Calculated properties

compound & symmetry & system & functional & result \\
\hline
Mg2ZrIn3 & Cmmm & partner: MgO(001), face: (1 3 1) & r2SCAN meta-GGA & r2SCAN-calculated adhesion work W_adh at the interface with MgO(001) 0.30 J m-2; wetting ratio on MgO(001) (r2SCAN) 0.18; interface energy with MgO(001) (r2SCAN) 1.66 J m-2 \\
Nb5Sn & C2/m & partner: MgO(001) & r2SCAN meta-GGA & r2SCAN-calculated adhesion work W_adh at the interface with MgO(001) 1.36 J m-2; wetting ratio on MgO(001) (r2SCAN) 0.32 \\
Co & Fm-3m & partner: MgO(001), face: (1 0 0) & r2SCAN meta-GGA & r2SCAN-calculated adhesion work W_adh at the interface with MgO(001) 0.50 J m-2 \\
HfMoTc2 & Fm-3m & partner: MgO(001), face: (1 0 0) & r2SCAN meta-GGA & r2SCAN-calculated adhesion work W_adh at the interface with MgO(001) 2.11 J m-2 \\
YRh6Si4 & P-6m2 & - & r2SCAN meta-GGA & r2SCAN-calculated adhesion work W_adh at the interface with MgO(001) 0.50 J m-2; wetting ratio on MgO(001) (r2SCAN) 0.13 \\
Fe3Rh2Ga3 & R3m & partner: MgO(001), face: (1 0 4) & r2SCAN meta-GGA & r2SCAN-calculated adhesion work W_adh at the interface with MgO(001) 1.37 J m-2; wetting ratio on MgO(001) (r2SCAN) 0.35 \\
orthorhombic Co2Si & - & - & r2SCAN meta-GGA & r2SCAN-calculated adhesion work W_adh at the interface with MgO(001) 0.49 J m-2; interface energy with MgO(001) (r2SCAN) 2.82 J m-2; wetting ratio on MgO(001) (r2SCAN) 0.11 \\
Li2CaZn4 & I4/mmm & partner: MgO(001), face: (0 0 1) & r2SCAN meta-GGA & r2SCAN-calculated adhesion work W_adh at the interface with MgO(001) 0.44 J m-2 \\